Calculated properties

delta-TaNO by r2SCAN => static permittivity 32
Ba3SrI4Br4 (Pm, #6) by PBEsol => energy of formation -2.2 eV per atom
NbMo5PtCu (Pmm2) by r²SCAN+SOC => volume 15 Å³ per atom
V3ZrS5Te3 (P3m1, #156), fixed Hf3ZrS5Te3 cell by r²SCAN+D3(BJ) => net moment 0.3 μB per atom